crystal  symmetry  method  result
TmHfF7  P21  r2SCAN  closest Hf–F contact distance 1.99 Å; closest Tm–F contact distance 2.13 Å
Li3Cr2PaSe6  C2/m, monoclinic  r2SCAN  closest Cr–Se contact distance 2.66 Å; closest Li–Se contact distance 2.68 Å; closest Pa–Se contact distance 2.79 Å